AM05 run on BaHSeBr (P6_3mc, No. 186) finished: wavenumber of the lowest-lying optical phonon at the Brillouin zone centre (negative if imaginary) = 33.14 cm^-1
HSE06 run on In3S4 (Cmmm) finished: computed energy band gap = 0.0 eV